Calculated properties

With PBEsol, we obtain for a single Ta adatom on Cu(110) under 1.5% of biaxial compression (remark: not checked against measurements; the adatom is metastable, as it's lower once it enters or rearranges the surface; it may sink or react before it hops; the adatom is partly embedded, or the surface buckles under it) a surface migration energy by the hopping mechanism, easiest direction of 0.229 eV, a hopping diffusion barrier along the second easiest direction of 2.659 eV and an E<sub>a</sub> (exchange mechanism, adatom with surface atom) of 0.066 eV.

With r2SCAN+rVV10, we obtain for I incorporated on the Se sublattice (I<sub>Se</sub>) in 2H-molybdenum diselenide a nearest-neighbour distance d<sub>NN</sub> of I (neighbour: Mo), charge 0 of 2.75 angstrom, an off-center displacement of I (charge state 0) of 0.28 angstrom, a nearest-neighbour distance d<sub>NN</sub> of I (neighbour: Mo), charge -1 of 2.82 angstrom and an off-center displacement of I (charge state -1) of 0.31 angstrom.